When a neutral hafnium-site vacancy (V(Hf)) (site 3 of 3) in Hf₃ZrC₂N₂ in Pmm2 (32-atom cell) is calculated with r2SCAN+rVV10, the D(E) averaged from about 0.4 eV below to about 0.4 eV above E_F is 0.147 states/eV per atom.